DFT results

gas-phase dissociative ionization e⁻ + TaMeCl3 → TaCl3 + CH3⁺ + 2 e⁻ by ωB97M-V//ωB97X-D3(BJ) (remark: not checked against measurements; a ground state's spin is unsure; spin-contaminated) -> thermochemical threshold energy at 0 K 12.53 eV
aqueous reaction with reactants HF and Ga(OH)₂(PH₂)(H₂O) and products PH₃ and GaF(OH)₂(H₂O), undissociated solutes at 1 mol L⁻¹ in pure water, no explicit solvent molecules by ωB97M-V/C-PCM//B3LYP-D4 (remark: checked against only a few measurements) -> Gibbs energy of reaction at 25 °C -59.9 kJ/mol